First-principles data

Compound, Space group, Method, Result
HfAg2In, F-43m, DFT (r2SCAN), crystallographic density Dx 10.98 g/cc; average nearest-neighbor distance ⟨dNN⟩ 2.924 Å; unit-cell edge length a 6.752 Å; avg. NN distance at the Hf site (8 neighbors) 2.924 Å
Ag2B, Pnnm, DFT (r2SCAN), crystallographic density Dx 8.226 g/cc; average nearest-neighbor distance ⟨dNN⟩ 2.233 Å; unit-cell edge length a 4.674 Å; b 5.343 Å; lattice constant c 3.662 Å; avg. NN distance at the Ag site (3 neighbors) 2.279 Å
AtI3, Cmc2_1, rVV10, crystallographic density Dx 5.521 g/cc; average nearest-neighbor distance ⟨dNN⟩ 3.006 Å; unit-cell edge length a 7.593 Å; b 9.961 Å; lattice constant c 9.395 Å; average I-site bond length (first coordination sphere) 3.079 Å
Mo2IrSi3, P4/mmm, DFT (r2SCAN), crystallographic density Dx 9.590 g/cc; average nearest-neighbor distance ⟨dNN⟩ 2.585 Å; unit-cell edge length a 2.999 Å; lattice constant c 9.015 Å; avg. NN distance at the Mo site (8 neighbors) 2.586 Å
CaCu2AgZn2, P-3m1, DFT (r2SCAN), crystallographic density Dx 6.494 g/cc; average nearest-neighbor distance ⟨dNN⟩ 2.637 Å; unit-cell edge length a 4.271 Å; lattice constant c 6.567 Å; avg. NN distance at the Cu site (10 neighbors) 2.782 Å
Rh2AgGe, P4/mmm, DFT (r2SCAN), crystallographic density Dx 10.99 g/cc; average nearest-neighbor distance ⟨dNN⟩ 2.667 Å; unit-cell edge length a 4.402 Å; lattice constant c 3.013 Å; avg. NN distance at the Ag site (8 neighbors) 2.667 Å
CuAg2VTe4, P-42m, DFT (r2SCAN), crystallographic density Dx 5.780 g/cc; average nearest-neighbor distance ⟨dNN⟩ 2.593 Å; unit-cell edge length a 6.355 Å; lattice constant c 5.980 Å; average bond length from Cu to its 4 closest atoms 2.537 Å; average bond length from Ag to its 4 closest atoms 2.733 Å
Ga2AlPBi2, I-4m2, DFT (r2SCAN), crystallographic density Dx 6.150 g/cc; average nearest-neighbor distance ⟨dNN⟩ 2.587 Å; unit-cell edge length a 4.262 Å; lattice constant c 18.29 Å; avg. NN distance at the Bi site (4 neighbors) 2.699 Å
Bi3AlS6, R3m, r²SCAN+D3(BJ), crystallographic density Dx 5.853 g/cc; average nearest-neighbor distance ⟨dNN⟩ 2.663 Å; unit-cell edge length a 3.856 Å; lattice constant c 55.94 Å; average S-site bond length (first coordination sphere) 2.756 Å
Ti5InAl4, P4/mmm, DFT (r2SCAN), crystallographic density Dx 4.613 g/cc; average nearest-neighbor distance ⟨dNN⟩ 2.829 Å; unit-cell edge length a 2.850 Å; lattice constant c 20.48 Å; avg. NN distance at the In site (12 neighbors) 2.969 Å
Nb4TeS7, P3m1, r²SCAN+D3(BJ), crystallographic density Dx 4.892 g/cc; average nearest-neighbor distance ⟨dNN⟩ 2.496 Å; unit-cell edge length a 6.805 Å; lattice constant c 6.124 Å; average bond length from Te to its 3 closest atoms 2.791 Å; average bond length from S to its 3 closest atoms 2.474 Å
HgBe3Te4, Amm2, hybrid DFT (HSE06), crystallographic density Dx 6.025 g/cc; average nearest-neighbor distance ⟨dNN⟩ 2.491 Å; unit-cell edge length a 4.132 Å; b 8.329 Å; lattice constant c 11.82 Å; avg. NN distance at the Be site (4 neighbors) 2.492 Å